- tetragonal NaAgSe [P4/nmm, tetragonal]: B3LYP calculated band gap E$_g$ 1.36 eV
- ScInS$_3$, two-dimensional (2D) nanosheet: HSE06 calculated band gap E$_g$ 2.10 eV
- Sc2InAlO6 [R3], +2% biaxial strain in the (0001) plane: LDA calculated band gap E$_g$ 2.95 eV
- tetragonal ordered Sr$_{0.5}$Ca$_{0.5}$HfO$_3$ [P4/mmm, tetragonal]: PBE calculated band gap E$_g$ 3.77 eV
- 2H-CuGaO2 [P63/mmc]: PBE0 calculated band gap E$_g$ 2.92 eV [expt.: CuGaO2 (delafossite): optical gap = 3.6 eV (direct absorption edge)]
- trigonal Hf$_3$S$_4$Se$_2$ [P-3m1, trigonal]: PBE+D3(BJ) calculated band gap E$_g$ 0.49 eV
- hexagonal MoSeTe [P6$_3$mc, hexagonal], +1% (0001) biaxial strain: HSE06@PBE calculated band gap E$_g$ 1.01 eV
- rhombohedral PbSiAs$_2$ [R3m, rhombohedral]: r2SCAN+rVV10 calculated band gap E$_g$ 0.00 eV